{"compound": "Au7Ru", "space_group": "Fm-3m, No. 225", "system": "with the lattice vectors of RuIr7", "method": "PBEsol", "density of states within about 0.2 eV of the Fermi level [states/eV per atom]": 0.642, "largest spin moment on one atom [μB]": 0.000}
{"compound": "Ni3AuSn2Sb", "space_group": "Cm", "system": "+3% biaxial strain in the (001) plane", "method": "r2SCAN", "volume [Å³ per atom]": 17.9}
{"compound": "Ga2Sr3As4", "space_group": "C2/c, No. 15", "system": "(100)-plane biaxial strain: +0.8%", "method": "r2SCAN", "volume [Å³ per atom]": 27.4}
{"compound": "La5P4Sb", "space_group": "Immm", "method": "PET-OMat-S (machine-learned potential)", "bulk modulus [GPa]": 65}
{"compound": "CuCoTa2", "space_group": "I4/mmm, No. 139", "method": "EAM (force field)", "lowest optical phonon at the zone centre (negative if imaginary) [cm⁻¹]": 93.21}
{"compound": "MgSn2O3", "space_group": "Pmn2_1, No. 31", "system": "under biaxial strain of +2% in the (001) plane, other dimensions fixed", "method": "HSE06", "computed smallest direct gap [eV]": 2.339, "hole mass (harmonic mean over directions) [m_e]": 0.628, "median energy of the optical transitions [eV]": 5.047}
{"compound": "In3GaAs2Sb2", "space_group": "Pmm2", "system": "+3% biaxial strain in the (001) plane, other dimensions held", "method": "r2SCAN", "energy relative to the unstrained cell [meV/atom]": 18.02, "mean in-plane stress, positive in tension [GPa]": 3.011}
{"compound": "LaNi2In", "space_group": "R-3m", "method": "PBEsol", "density of states within about 0.2 eV of the Fermi level [states/eV per atom]": 0.737, "mean Fermi velocity [10⁵ m/s]": 3.955, "energy relative to the Pmma structure [meV/atom]": 66.10}
{"compound": "AlHfGe", "space_group": "Cmcm, No. 63", "system": "(001)-plane biaxial strain: -1.5%", "method": "LDA (VWN)", "density of states within about 0.2 eV of the Fermi level [states/eV per atom]": 0.439}
{"compound": "Bi2Pb7", "space_group": "P-31m, No. 162", "system": "(0001)-plane biaxial strain: -0.8%", "method": "r2SCAN+SOC", "volume [Å³ per atom]": 31.4}
{"compound": "Mo2S2SeTe", "space_group": "P3m1, No. 156", "method": "r2SCAN+rVV10", "volume [Å³ per atom]": 20.3}
{"compound": "Sc3FeO6", "space_group": "R-3", "method": "PBEsol", "remark": "not the ground state", "magnetic moment [μB per atom]": 0.50}
{"compound": "SbGaO3", "space_group": "Pnma, No. 62", "method": "MS-PBEl", "remark": "doubtful", "hole mass (harmonic mean over directions) [m_e]": 2.358}
{"compound": "D022 Al3Zr", "experiment": "Al3Zr (tetragonal, I4/mmm): Young's modulus = 196 GPa", "method": "r2SCAN", "density of states within about 0.2 eV of the Fermi level [states/eV per atom]": 0.320, "mean Fermi velocity [10⁵ m/s]": 6.405, "shear modulus (Hill average) [GPa]": 90.93, "Young's modulus (Hill average) [GPa]": 213.9, "elastic constant C11 [GPa]": 200.4, "elastic constant C12 [GPa]": 91.97}
{"compound": "Cu4Ba4TeSSe4", "space_group": "P-1, No. 2", "method": "r2SCAN", "formation energy [eV per atom]": -1.29}
{"compound": "Ag2CoSc3", "space_group": "Cmmm, No. 65", "system": "under biaxial strain of +2.4% in the (001) plane, other dimensions fixed", "method": "HISS", "computed band gap [eV]": 0.00}
{"compound": "Nb2FePb3O9", "space_group": "P-3m1, No. 164", "method": "r2SCAN", "remark": "doubtful", "density of states within about 0.4 eV of the Fermi level [states/eV per atom]": 0.172}
{"compound": "Sc2Pb2O5", "space_group": "Pbam, No. 55", "system": "at a pressure of 6 GPa", "method": "PBEsol", "volume [Å³ per atom]": 13.8}
{"compound": "Al2Mg3O6", "space_group": "R3m, No. 160", "method": "HSE06", "elastic constant C13 [GPa]": 99.23, "elastic constant C33 [GPa]": 298.2, "elastic constant C44 [GPa]": 58.36, "Poisson's ratio (Hill average)": 0.342, "longitudinal speed of sound in a polycrystal [km/s]": 8.769, "transverse speed of sound in a polycrystal [km/s]": 4.300}
{"compound": "BiPTe2S4", "space_group": "P1, No. 1", "method": "PBEsol", "electron effective mass [electron masses]": 1.27}
{"compound": "TiTa2SiC4", "space_group": "R3m", "method": "r2SCAN", "density [g/cm³]": 9.789, "mean distance to the nearest neighbour [Å]": 2.135, "lattice constant a [Å]": 3.074, "lattice constant c [Å]": 30.22, "mean distance from the Ti site to its 6 nearest neighbours [Å]": 2.191}
{"compound": "RuEuAs", "space_group": "P4/nmm, No. 129", "method": "HSE06+D3(BJ)", "remark": "without LO-TO splitting", "highest zone-center phonon [cm⁻¹]": 278}
{"compound": "C18H8O4", "space_group": "P2_1/c, No. 14", "method": "rVV10", "formation energy [eV per atom]": -0.19}
{"compound": "AgSbS16F6", "space_group": "C2/c, No. 15", "method": "LDA", "hole mass (harmonic mean over directions) [m_e]": 2.425}
{"compound": "WY6O12", "space_group": "R-3, No. 148", "system": "at a pressure of 4 GPa", "method": "HSE06", "onset of strong absorption (10 per μm) [eV]": 5.048, "reflectance at 589 nm [%]": 11.81, "refractive index at 589 nm": 2.047, "extinction coefficient at 589 nm": 0.000, "refractive index at 193 nm": 2.042, "extinction coefficient at 193 nm": 0.523}
{"compound": "ScO2", "space_group": "C2/m, No. 12", "system": "(001)-plane biaxial strain: -1.2%", "method": "PBEsol", "electron effective mass [electron masses]": 1.49}
{"compound": "NbTa5", "space_group": "P-3m1, No. 164", "system": "-1.5% strain applied along the [0001] axis", "method": "r2SCAN", "density of states within about 0.2 eV of the Fermi level [states/eV per atom]": 1.193, "energy relative to the unstrained cell [meV/atom]": 2.604, "uniaxial stress, positive in tension [GPa]": -2.955}
{"compound": "Ga2NbTiAs2", "space_group": "P4mm, No. 99", "method": "r2SCAN", "density of states within about 0.2 eV of the Fermi level [states/eV per atom]": 0.458, "shear modulus (Hill average) [GPa]": 64.58, "Young's modulus (Hill average) [GPa]": 165.1, "elastic constant C11 [GPa]": 217.9, "elastic constant C12 [GPa]": 104.1, "elastic constant C13 [GPa]": 65.89}
{"compound": "Y3ScGeBiTe2", "space_group": "Pm", "method": "optB88-vdW", "density of states within about 0.2 eV of the Fermi level [states/eV per atom]": 0.326}
{"compound": "Al2Ga2AgCu3Te8", "space_group": "C2, No. 5", "system": "under biaxial strain of +1.6% in the (001) plane, other dimensions fixed", "method": "PBEsol0", "computed band gap [eV]": 1.47}
{"compound": "Cu2SrSiTe4", "space_group": "I222, No. 23", "method": "r2SCAN", "computed band gap [eV]": 0.00}
{"compound": "AuPSe2", "space_group": "Pm, No. 6", "method": "rev-vdW-DF2", "volume [Å³ per atom]": 24.6}